r²SCAN+rVV10 predicts that C17H15BrO2S in P-1 has an electron density of states mass of 10 m_e, an effective density of conduction states at 300 K of 8.3e+20 per cm³, a distance to the next conduction band of 0.00 eV, a hole mass of 14 m_e, a hole density of states mass of 9.9 m_e and an effective density of valence states at 300 K of 7.8e+20 per cm³.
r²SCAN+U gives Sr2GaUO6 in P21/c an electrons per atom (filled shells, U 5f) of 2.6, a band centre from the valence band top (filled shells, U 5f) of -1.59 eV, an electrons per atom (filled shells, O 2p) of 4.9 and a band centre from the valence band top (filled shells, O 2p) of -2.91 eV.
r²SCAN predicts that Ba2Pd4Ga3Si in P-4m2 has an elastic constant (C11) of 111 GPa, an elastic constant (C12) of 55.9 GPa, an elastic constant (C13) of 57.4 GPa, an elastic constant (C33) of 74.7 GPa, an elastic constant (C44) of 31.8 GPa and an elastic constant (C66) of 3.7 GPa.
r²SCAN gives Y2Ni2Cu in C2/c a mean Bader charge (Y) of 1.51 e, a mean Bader charge (Ni) of -1.10 e and a mean Bader charge (Cu) of -0.82 e.
r²SCAN+rVV10 predicts that K4La3NpTe8 in R-3m has a formation energy of -1.67 eV/atom.
r²SCAN predicts that BaLa2In2S7 in Pbam has a band centre from the valence band top (filled shells, In 5s) of -6.17 eV, an electrons per atom (filled shells, In 5p) of 1.6, an electrons per atom (filled shells, S 3p) of 4.8 and a band centre from the valence band top (filled shells, S 3p) of -1.87 eV.
r²SCAN shifted to the HSE06 gap predicts that Cs2TiF6 (cesium hexafluorotitanate) in Fm-3m has an onset of direct absorption at 10 per μm of 7.61 eV, a direct absorption at 589 nm of 0.00 per μm and an efficiency of an ideal solar cell 0.5 μm thick by direct absorption of 0.0 %.
r²SCAN predicts that SiBPN4 in R3 has an electron mass (in the ab plane) of 2.1 m_e and an electron mass (along c) of 1.4 m_e.
r²SCAN+rVV10 predicts that AgReBr6 in R-3 has a magnetisation of 0.11 T and a spin polarisation at Fermi level of 100 %.
r²SCAN predicts that CuZn2In in P21/m has a permittivity at 633 nm (ε1) of -29 and a permittivity at 633 nm (ε2) of 31.
r²SCAN predicts that FeRh4ZnAl2 in P4/mmm has a mean interband ε2 from 800 to 2500 nm of 22.
r²SCAN gives Ta2W3Mo in Cmmm a volume of 16.4 Å³/atom.
r²SCAN gives GeIrSe in P21/c a gap slope with pressure of 5.8 meV/GPa, a theoretical gap slope with log volume of -0.84 eV, a theoretical least direct gap slope with log volume of -2.48 eV and a hydrostatic bulk modulus of 144 GPa.
HSE gives CaMgSiO4 in Pnma a theoretical least direct gap of 6.66 eV and a theoretical band gap with spin-orbit coupling of 6.66 eV.
r²SCAN predicts that HfPtGa5 in P4/mmm has a shear modulus of 34.9 GPa, a Young's modulus of 95.2 GPa, a Poisson ratio of 0.36, a density of 9.97 g/cm³, a hydrostatic bulk modulus of 115 GPa and a universal anisotropy index of 0.24.
r²SCAN+rVV10 gives C7H14O6 in C2 a distance to the next valence band of 0.04 eV.